Calculated properties

## B5SbAs4 (R3m), (11-20) surface, 3.4 Å film
HSE06 hybrid DFT results
calculated energy band gap: 1.9 eV

## ordered AlP0.8Sb0.2 (I-4, #82)
SevenNet-0 (machine-learned potential) results
C44: 43.31 GPa
Poisson's ratio (Voigt–Reuss–Hill average): 0.318
Vickers hardness predicted by an empirical model: 5.267 GPa
speed of sound (longitudinal, polycrystalline): 6.764 km/s
aggregate shear-wave velocity VS: 3.494 km/s
Debye temperature from elastic constants: 414.9 K

## Ta2TiSi3C6 (P3m1, #156), neutral vacant Si site (site 1 of 3), 36-atom cell, μi = μi(pure element)
r2SCAN meta-GGA results
formation enthalpy: 5.8 eV

## Ba2LaRuS3O3 (Fmm2, #42)
SevenNet-l3i5 (machine-learned potential) results
formation enthalpy: -1.8 eV per atom

## HfZrTaS6 (P312, #149)
rVV10 results
atomic volume: 22 A^3/atom

## Ca5MgTe6 (C2/m, #12)
SevenNet-l3i5 (machine-learned potential) results
shear modulus (VRH average): 18.43 GPa
VRH-averaged elastic modulus E: 47.19 GPa
maximum zone-centre phonon frequency ω_max of the modelled cell: 203.4 cm⁻¹
Poisson's ratio (Voigt–Reuss–Hill average): 0.280
speed of sound (longitudinal, polycrystalline): 3.742 km/s
aggregate shear-wave velocity VS: 2.069 km/s

## Y2PoTe (P4/mmm, #123)
r2SCAN+SOC results
electronic density of states near the Fermi level (within about 0.4 eV): 0.585 states/eV per atom
alloy formation enthalpy from the Fm-3m parent compounds YPo and YTe: 10.14 meV per atom

## HfTaTi2Se8 (C2/m, #12)
PBEsol+DMFT results
long-time d-shell moment in the paramagnet (maximum over sites): 0.135 Bohr magnetons
instantaneous d-shell moment (maximum over sites): 1.495 Bohr magnetons
mass enhancement m*/m: 1.099

## Ge2Te3 (R-3m), sheet, 1 layer
r2SCAN+rVV10 results
energy of cleavage: 0.4 J m⁻²

## HgZn2Se2Te (P3m1), (11-20) surface, 4.2 Å film
HISS results
remark: doubtful: it includes the strain energy of another functional's geometry
surface energy γ: 0.2 J m⁻²

## TiAlBr5Cl (P1)
r2SCAN meta-GGA results
remark: doubtful: the cells may differ in a second way, such as a distortion that only some of them made, so their differences needn't come from the stated change
alloy formation enthalpy from the R-3 parent compounds TiAlBr6 and TiAlCl6: -10.29 meV per atom

## TaIrSi (Pnma), Sc substituting for Ta, 1 in 8
TM results
electronic density of states near the Fermi level (within about 0.4 eV): 0.382 states/eV per atom